Simulation summary

When the reaction OH* + MeSH → SMe* + H2O (MeSH = methanethiol) on methyl-terminated amorphous SiO$_2$ with residual OH (2.8 Si-CH$_3$ and 1.4 OH per nm²), a model of SiOCH (supercell area 1.45 nm², p$_{gas}$ = 10 Pa) is calculated with transition-state theory on optB88-vdW//r2SCAN+rVV10 (remark: r2SCAN+rVV10 missed its lab check on sticking probabilities; one patch of a glass that a learned potential made; the slab may have a lower form; with estimated vibrations), the lg(r$_{net}$ / s⁻¹) per site, competing pathways excluded, T = 150 °C is -12.4, the lg(r$_{net}$ / s⁻¹) per site, competing pathways excluded, T = 250 °C is -10.0, the lg(r$_{net}$ / s⁻¹) per site, competing pathways excluded, T = 350 °C is -8.4 and the lg(r$_{net}$ / s⁻¹) per site, competing pathways excluded, T = 450 °C is -7.2. We ran transition-state theory on optB88-vdW//r2SCAN+rVV10 on the reaction [CH3O3S]* + MoO2Cl2 → Cl* + [CH3O3S]MoO2Cl at a full inhibitor layer of methanesulfonic acid (bound by MeSO3H + NH2* → CH3SO3* + NH3; 3.4 per nm²), less one molecule per cell, on a-Si$_3$N$_4$ surface bearing 4.3 NH$_2$ groups and 4.3 NH groups per nm² (supercell area 1.16 nm², p$_{gas}$ = 10 Pa) (remark: not checked against measurements; its edge-sharing tetrahedra may be unusually reactive; one patch of a glass that a learned potential made; the slab has a lower form; with estimated vibrations) and found that its lg(r$_{net}$ / s⁻¹) per site, competing pathways excluded, T = 250 °C is -13.3, its lg(r$_{net}$ / s⁻¹) per site, competing pathways excluded, T = 400 °C is -10.6 and its lg(r$_{net}$ / s⁻¹) per site, competing pathways excluded, T = 550 °C is -8.8. We ran transition-state theory on rev-vdW-DF2//r2SCAN+rVV10 on the reaction [C5H5N]H* + Ru(EtCp)2 → [C5H5N]Ru(EtCp)* + EtCpH (Ru(EtCp)2 = bis(ethylcyclopentadienyl)ruthenium) at a full inhibitor layer of pyridine (bound by pyridine + H* → C5H6N*; 1.4 per nm²) on a-TiO$_2$ with an OH site density of 4.1 sites/nm² (supercell area 1.46 nm², p$_{gas}$ = 10 Pa) (remark: not checked against measurements; one patch of a glass that a learned potential made; the reference layer relaxed to a lower form; with estimated vibrations) and found that its lg(r$_{net}$ / s⁻¹) per site, competing pathways excluded, T = 150 °C is -22.8, its lg(r$_{net}$ / s⁻¹) per site, competing pathways excluded, T = 250 °C is -18.8 and its lg(r$_{net}$ / s⁻¹) per site, competing pathways excluded, T = 350 °C is -16.0. When the reaction [C4H9O3P]H* + Hf(NMe2)4 → [C4H9O3P]Hf(NMe2)3* + HNMe2 (Hf(NMe2)4 = tetrakis(dimethylamido)hafnium) at a full inhibitor layer of butylphosphonic acid (bound by BuPO3H2 + OH* → PC4H10O3* + H2O; 5.6 per nm²), less one molecule per cell, on Cu$_2$O(100) with 5.6 bridging OH/nm² (model of native copper oxide) (supercell area 1.43 nm², p$_{gas}$ = 10 Pa) is calculated with transition-state theory on rev-vdW-DF2//r2SCAN+rVV10 (remark: not checked against measurements; a higher saddle may lie on the way; a surface atom is drawn up, over an unknown barrier; from a constrained structure, not a true saddle; includes a rearrangement of the surface; its electronic state is in doubt; other bonds change too; the reference layer relaxed to a lower form; the top may be a constrained point on the way into the layer; with estimated vibrations), the lg(r$_{net}$ / s⁻¹) per site, competing pathways excluded, T = 150 °C is -28.5, the lg(r$_{net}$ / s⁻¹) per site, competing pathways excluded, T = 250 °C is -24.1 and the lg(r$_{net}$ / s⁻¹) per site, competing pathways excluded, T = 350 °C is -21.1. We ran transition-state theory on r2SCAN+rVV10 on the reaction [C5H4N]* + Hf(NEtMe)4 → NEtMe* + [C5H4N]Hf(NEtMe)3* (Hf(NEtMe)4 = tetrakis(ethylmethylamido)hafnium) at a full inhibitor layer of pyridine (bound by pyridine → C5H4N* + ½ H2; 4.7 per nm²), less one molecule per cell, on clean Cu(111) (supercell area 1.48 nm², p$_{gas}$ = 10 Pa) (remark: not checked against measurements; a surface atom is drawn up, over an unknown barrier; from a constrained structure, not a true saddle; the final products' energy is unknown; with estimated vibrations) and found that its lg(r$_{net}$ / s⁻¹) per site, competing pathways excluded, T = 150 °C is -28.1, its lg(r$_{net}$ / s⁻¹) per site, competing pathways excluded, T = 250 °C is -23.6 and its lg(r$_{net}$ / s⁻¹) per site, competing pathways excluded, T = 350 °C is -20.4. We ran transition-state theory on rev-vdW-DF2//r2SCAN+rVV10 on the reaction C2H5O* + H2O → EtOH + OH* at a full inhibitor layer of ethanol (bound by EtOH + OH* → C2H5O* + H2O; 5.4 per nm²) on amorphous Al2O3 with 7.2 OH per nm² (1.11 nm² cell, gas at 10 Pa) (remark: r2SCAN+rVV10 missed its lab check on layers' densities and losses; one patch of a glass that a learned potential made; the loss may only thin the layer; the reference surface relaxed to a lower form; the slab has a lower form) and found that its lg(r$_{net}$ / s⁻¹) per site, competing pathways excluded, T = 150 °C is 0.0, its lg(r$_{net}$ / s⁻¹) per site, competing pathways excluded, T = 250 °C is 0.1, its lg(r$_{net}$ / s⁻¹) per site, competing pathways excluded, T = 350 °C is 0.2 and its lg(r$_{net}$ / s⁻¹) per site, competing pathways excluded, T = 450 °C is 0.3. When the reaction O-H* + Si(nPr)(OMe)3 → O-Si(nPr)(OMe)2* + MeOH (Si(nPr)(OMe)3 = trimethoxy(propyl)silane) on TiN(111) with θ(O) = 1 at the next N sites and θ(H) = 1/3 on top of the O (supercell area 0.93 nm², p$_{gas}$ = 10 Pa) is calculated with transition-state theory on rev-vdW-DF2//r2SCAN+rVV10 (remark: this method missed its lab check on sticking probabilities; includes a surface proton's move), the lg(r$_{net}$ / s⁻¹) per site, competing pathways excluded, T = 150 °C is -3.6, the lg(r$_{net}$ / s⁻¹) per site, competing pathways excluded, T = 250 °C is -4.0, the lg(r$_{net}$ / s⁻¹) per site, competing pathways excluded, T = 350 °C is -4.3 and the lg(r$_{net}$ / s⁻¹) per site, competing pathways excluded, T = 450 °C is -4.5. We ran transition-state theory on HSE06-D3(BJ)//r2SCAN+rVV10 on the reaction O-H* + Ru(EtCp)2 → O-Ru(EtCp)* + EtCpH (Ru(EtCp)2 = bis(ethylcyclopentadienyl)ruthenium) at a full inhibitor layer of aniline (bound by aniline + OH* → C6H6N* + H2O; 2.3 per nm²), less one molecule per cell, on hydroxylated m-ZrO$_2$(-111) surface (4.5 bridging OH/nm²) (supercell area 1.33 nm², p$_{gas}$ = 10 Pa) (remark: not checked against measurements; an unconfirmed saddle; the separated products may be too high; with estimated vibrations) and found that its lg(r$_{net}$ / s⁻¹) per site, competing pathways excluded, T = 150 °C is -17.2, its lg(r$_{net}$ / s⁻¹) per site, competing pathways excluded, T = 250 °C is -12.8 and its lg(r$_{net}$ / s⁻¹) per site, competing pathways excluded, T = 350 °C is -11.0. When the reaction [C4H7O]* + Hf(OtBu)4 → OtBu* + [C4H7O]Hf(OtBu)3* (Hf(OtBu)4 = tetrakis(tert-butoxo)hafnium) at a full inhibitor layer of butanal (bound by butanal → C4H7O* + ½ H2; 3.8 per nm²), less one molecule per cell, on clean Ru(0001) (supercell area 1.57 nm², p$_{gas}$ = 10 Pa) is calculated with transition-state theory on r2SCAN+rVV10 (remark: not checked against measurements; with estimated vibrations), the lg(r$_{net}$ / s⁻¹) per site, competing pathways excluded, T = 150 °C is -17.6, the lg(r$_{net}$ / s⁻¹) per site, competing pathways excluded, T = 250 °C is -15.3 and the lg(r$_{net}$ / s⁻¹) per site, competing pathways excluded, T = 350 °C is -13.7. When the reaction C3H7Cl2OSi* + H2O → C3H8Cl2OSi + OH* at a full inhibitor layer of trichloro(propyl)silane (bound by Si(nPr)Cl3 + H* → SiC3H7Cl2* + HCl; 2.5 per nm²) on a-HfO$_2$ with an OH site density of 6.7 sites/nm² (supercell area 1.19 nm², p$_{gas}$ = 10 Pa) is calculated with transition-state theory on optB88-vdW//r2SCAN+rVV10 (remark: r2SCAN+rVV10 missed its lab check on layers' densities and losses; one patch of a glass that a learned potential made; the loss may only thin the layer), the lg(r$_{net}$ / s⁻¹) per site, competing pathways excluded, T = 150 °C is -5.2, the lg(r$_{net}$ / s⁻¹) per site, competing pathways excluded, T = 250 °C is -2.9, the lg(r$_{net}$ / s⁻¹) per site, competing pathways excluded, T = 350 °C is -1.9 and the lg(r$_{net}$ / s⁻¹) per site, competing pathways excluded, T = 450 °C is -1.5. We ran transition-state theory on rev-vdW-DF2//r2SCAN+rVV10 on the reaction Ru(EtCp)2 → C14H17Ru* + H* (by C-H scission; Ru(EtCp)2 = bis(ethylcyclopentadienyl)ruthenium) at a full inhibitor layer of ethanol (bound by EtOH → C2H5O* + ½ H2; 6.7 per nm²) on clean W(110) (supercell area 1.48 nm², p$_{gas}$ = 10 Pa) (remark: not checked against measurements; an unconfirmed saddle; assumes that the H is carried off; with estimated vibrations) and found that its lg(r$_{net}$ / s⁻¹) per site, competing pathways excluded, T = 150 °C is -19.5, its lg(r$_{net}$ / s⁻¹) per site, competing pathways excluded, T = 250 °C is -16.1 and its lg(r$_{net}$ / s⁻¹) per site, competing pathways excluded, T = 350 °C is -13.8. We ran transition-state theory on HSE06-D3(BJ)//r2SCAN+rVV10 on the reaction HfCpCl3 → Hf(C5H5)Cl2* + Cl* (HfCpCl3 = trichloro(cyclopentadienyl)hafnium) on a-Ta$_2$O$_5$ with an OH site density of 4.7 sites/nm² (supercell area 1.27 nm², p$_{gas}$ = 10 Pa) (remark: r2SCAN+rVV10 missed its lab check on sticking probabilities; includes a surface proton's move; one patch of a glass that a learned potential made; the product can fall back, so it assumes a further step that takes 1 s; the saddle may be that of another motion; the slab has a lower form) and found that its lg(r$_{net}$ / s⁻¹) per site, competing pathways excluded, T = 150 °C is -1.9, its lg(r$_{net}$ / s⁻¹) per site, competing pathways excluded, T = 250 °C is -1.4, its lg(r$_{net}$ / s⁻¹) per site, competing pathways excluded, T = 350 °C is -1.0 and its lg(r$_{net}$ / s⁻¹) per site, competing pathways excluded, T = 450 °C is -1.1. When the reaction O-H* + BCl3 → O-BCl2* + HCl on amorphous Si2N2O with 1.7 NH2, 3.4 OH and 3.4 NH per nm² (1.18 nm² cell, gas at 10 Pa) is calculated with transition-state theory on r2SCAN+rVV10 (remark: this method missed its lab check on sticking probabilities; a lower path may exist; a proton moves first, over the path's highest saddle; includes a surface proton's move; its edge-sharing tetrahedra may be unusually reactive; one patch of a glass that a learned potential made; the adsorbed by-product has given its proton to another atom; the slab has a lower form), the lg(r$_{net}$ / s⁻¹) per site, competing pathways excluded, T = 150 °C is 4.4, the lg(r$_{net}$ / s⁻¹) per site, competing pathways excluded, T = 250 °C is 4.3, the lg(r$_{net}$ / s⁻¹) per site, competing pathways excluded, T = 350 °C is 4.3 and the lg(r$_{net}$ / s⁻¹) per site, competing pathways excluded, T = 450 °C is 4.2. We ran transition-state theory on optB88-vdW//r2SCAN+rVV10 on the reaction Mo(CO)6 → Mo(CO)6* (between the inhibitors) at a full inhibitor layer of C6H6 (bound by C6H6 → C6H5* + ½ H2; 2.6 per nm²) on clean Mo(110) (supercell area 1.54 nm², p$_{gas}$ = 10 Pa) (remark: not checked against measurements; from a constrained structure, not a true saddle; the inhibitors move aside, over an unknown barrier; the top may be a constrained point on the way into the layer; with estimated vibrations) and found that its lg(r$_{net}$ / s⁻¹) per site, competing pathways excluded, T = 150 °C is -2.6, its lg(r$_{net}$ / s⁻¹) per site, competing pathways excluded, T = 250 °C is -2.5 and its lg(r$_{net}$ / s⁻¹) per site, competing pathways excluded, T = 350 °C is -2.3.